First-principles data

Calculations on Ti6N [P-31m] with r2SCAN (remark: metallic, and in good metals electrons carry most of the heat) yield an electronic thermal conductivity by Wiedemann Franz at 300 K of 7.4 W/(m K), a bulk over shear modulus of 1.81, a longitudinal sound speed of 7.24 km/s, a transverse sound speed of 4.08 km/s, a mean sound speed of 4.54 km/s, a Debye temperature of 544 K and a minimum lattice thermal conductivity of 1.4 W/(m K).
Calculations on CuInMo2O8 [C2/c] with r2SCAN yield a bulk modulus of 134 GPa.